| compound | symmetry | case | theory | remark | result | measured |
|---|---|---|---|---|---|---|
| SnGeSi2O8 | Pmmm | - | MACE-MPA-0 (machine-learned potential) | without LO-TO splitting | highest zone-center phonon frequency 883 cm⁻¹ | - |
| BiSeCl | Pnma | on the lattice of BiSCl | PBE+D3(BJ) | - | mean distance to the nearest neighbour 2.812 Å; mean distance from the Se site to its 3 nearest neighbours 2.781 Å | - |
| TaVO5 | P2/m, #10 | - | PBEsol+U | - | theoretical smallest direct gap 1.492 eV | - |
| CdV2O4 | I41/a, #88 | - | PBE+U | - | theoretical gap between filled and empty bands at the mesh's k-points, which can be wider than the band gap (0 if under 0.1 eV) 1.65 eV | - |
| NiHI | P63/mmc, #194 | -1.5% uniaxial strain along [0001] | DFT-PBE | - | theoretical band gap 0.00 eV | - |
| GeBi2Te4 | - | 2D sheet, +3% biaxial strain in its plane | optB88-vdW | doubtful | electron affinity 4.94 eV | - |
| In2Ga3AlN6 | P3m1 | - | GFN1-xTB (tight binding) | - | lowest optical phonon at the zone centre (negative if imaginary) 42.17 cm⁻¹ | - |
| Cd4S3Se | Cm, #8 | - | DFT-PBE | - | shortest distance from Se to its first shell of neighbours 2.651 Å; longest distance from Se to its first shell of neighbours 2.670 Å | - |
| K4SnS4 | P-43m, #215 | -1.5% biaxial strain in the (001) plane | PET-MAD-S 1.6 (machine-learned potential) | - | energy relative to the unstrained cell 1.904 meV/atom; mean in-plane stress, positive in tension -0.693 GPa | - |
| Hf2GeSiO8 | P-4m2, #115 | at 1.5 GPa | DFT-PBE | - | theoretical band gap 1.51 eV | - |
| Rb2Se3 | Cc, #9 | on the lattice of K2Se3 | HSE06@PBE | - | theoretical smallest direct gap 1.356 eV | - |
| rutile tin dioxide | P42/mnm, #136 | +2% biaxial strain in the (001) plane | WC | - | mean electron effective mass 0.15 electron masses | unstrained SnO2 (P42/mnm): electron mass = 0.3 m_e (density-of-states) |